Computed values

beta-Ga₂O₃ [C2/m], Hᵢ–C_O, defect charge +3, O site with CN = 3, host d(O–Ga) = 1.84–1.94 Å | DFT-r2SCAN (remark: such values missed their lab check, which had only other elements) | initial-state Ga 2p binding-energy shift from the perfect crystal (one atom 2.1 Å from the defect's centre): 0.92 eV | initial-state Ga 2p binding-energy shift from the perfect crystal (mean over 2 atoms 2.6 Å from the defect's centre): 1.50 eV | initial-state Ga 2p binding-energy shift from the perfect crystal (mean over 2 atoms 2.8 Å from the defect's centre): 1.26 eV | initial-state Ga 2p binding-energy shift from the perfect crystal (one atom 3.3 Å from the defect's centre): 1.54 eV
alpha-GaN, Sb_Ga, in the q = 0 charge state | DFT-r2SCAN (remark: such values missed their lab check, which had only other elements) | initial-state Ga 2p binding-energy shift from the perfect crystal (mean over 3 atoms 3.2 Å from the defect's centre, the lower in value of 2 sorts there): -0.15 eV | initial-state Ga 2p binding-energy shift from the perfect crystal (mean over 6 atoms 3.2 Å from the defect's centre, the higher in value of 2 sorts there): 0.21 eV | initial-state Ga 2p binding-energy shift from the perfect crystal (mean over 2 atoms 3.4 Å from the defect's centre): 0.11 eV | initial-state Ga 2p binding-energy shift from the perfect crystal (one atom 4.9 Å from the defect's centre): -0.42 eV